Simulation summary

body-centered cubic Li(110)/monoclinic ZrTe<sub>3</sub>(001)
functional: r2SCAN+rVV10
W<sub>sep</sub>: 1.42 J/m²
shortest film–substrate distance: 2.78 Å
contact potential difference V<sub>CPD</sub>: -1.79 eV

hexagonal Ru(10-10)/trigonal BaZnO<sub>2</sub>(10-10)
functional: r2SCAN+rVV10
remark: this method failed a lab check: work of separation
W<sub>sep</sub>: 2.18 J/m²

cubic perovskite RbGeI<sub>3</sub>(110)/orthorhombic Ag<sub>2</sub>SO<sub>4</sub>(011)
functional: r2SCAN+rVV10
W<sub>sep</sub>: 0.404 J/m²
shortest film–substrate distance: 2.85 Å
interfacial dipole energy: -0.543 eV

P63/mmc PtSb(10-10) on Fm-3m Cu(100), fit 2
functional: r2SCAN+rVV10
W<sub>sep</sub>: 1.91 J/m²
shortest film–substrate distance: 2.45 Å
contact potential difference V<sub>CPD</sub>: 0.0932 eV